orthorhombic ZnSeO3 [Pbca], at a temperature of 600 K; r2SCAN meta-GGA; a-axis lattice thermal conductivity of a single 100 nm grain 1.6 W/(m·K); lattice contribution to the thermal conductivity along b within one grain of size 100 nm 1.5 W/(m·K); c-axis lattice thermal conductivity of a single 100 nm grain 0.84 W/(m·K)
orthorhombic LiMo2O5(AsO4) [Pmmn]; r2SCAN meta-GGA; frequency of the most intense IR-active phonon 619 cm⁻¹; absolute infrared intensity of the most intense band 2076 km/mol; total IR intensity 10486 km/mol; highest longitudinal-optic (LO) polar mode frequency 1041 cm⁻¹